SrMgSi (space group Pnma), B on Si's site by r2SCAN with HSE06 band edges => (-1/0) thermodynamic transition level above the valence band edge 0.01 eV, (-1/0) thermodynamic transition level below the conduction band edge 0.35 eV
chalcopyrite InGaP₂, Mg on the Ga site by hybrid DFT (HSE06) => (-1/0) thermodynamic transition level above the valence band edge 0.04 eV, (-1/0) thermodynamic transition level below the conduction band edge 1.93 eV